First-principles data

DFT (PBEsol) run on C15 ZrV2, +1.2% biaxial strain parallel to (001) (remark: without LO-TO splitting) finished: highest optical phonon frequency at Γ = 252 1/cm
r2SCAN meta-GGA run on wurtzite ZnS in P63mc, started as wurtzite (remark: doubtful: it includes the strain energy of another functional's geometry) finished: ΔE relative to R3m (form 1) = 1.65 meV/atom
PET-OMat-S (machine-learned potential) run on MgY2NiLi in Cmmm, no. 65 finished: isotropic shear modulus μ (Hill approximation) = 16.73 GPa, Hill Young's modulus E_H = 43.68 GPa, Poisson's ratio ν_H in the Hill approximation = 0.306, v_L (polycrystal) = 3.942 km s⁻¹, transverse acoustic velocity v_T in polycrystalline form = 2.085 km s⁻¹, θ_D from the mean sound velocity = 243.6 K
DFT-LDA run on Ti3AlN in Pm-3m, no. 221, uniaxial [110] strain of +3% finished: lowest zone-center optical phonon frequency (negative if imaginary) = 174.8 1/cm
PBEsol+D3(BJ) run on KF in Fm-3m, +2.4% biaxial strain in the (001) plane, other dimensions held finished: lowest zone-center optical phonon frequency (negative if imaginary) = 165.5 1/cm
r2SCAN meta-GGA run on RbO3Br in R3m, no. 160 finished: electron effective mass = 0.74 m₀
DFT (PBEsol) run on SnGeSi2O8 in Cmm2, no. 35, -1.6% biaxial strain parallel to (100) finished: maximum first-shell bond length around tin = 2.005 Å, strain along the (100) plane normal = 0.642 %
DFT-LDA run on InAl3PAs3 in Pm, no. 6, uniaxial [001] strain of -2.4% finished: hole eff. mass (directional harmonic avg.) = 0.245 m₀
r2SCAN meta-GGA run on TiNbVN3 in Imm2, +3.38% shear strain between [100] and [001] finished: average nearest-neighbor distance = 2.065 Å, shortest Ti–neighbor distance in the first coordination shell = 2.017 Å, maximum first-shell bond length around titanium = 2.141 Å
r2SCAN meta-GGA run on RhTaO4 in I4_1md, no. 109 finished: crystallographic density D_x = 8.546 g cm⁻³, average nearest-neighbor distance = 1.971 Å, lattice constant a = 6.687 Å, cell parameter along the c axis = 6.047 Å, average distance from the Ta site to its 6 nearest neighbors = 1.992 Å
rev-vdW-DF2 run on GeSi3C3Sn in P3m1, no. 156, under biaxial strain of +2% in the (0001) plane, other dimensions fixed finished: electronic density of states near the Fermi level (within about 0.4 eV) = 0.127 states/eV per atom, total energy per atom referenced to zero strain = 11.34 meV/atom, mean in-plane normal stress in the tension-positive convention = 6.276 GPa
PBE+U run on CuV2O5 in Cmcm finished: lattice constant a = 3.631 Å, lattice parameter b = 10.23 Å, cell parameter along the c axis = 11.59 Å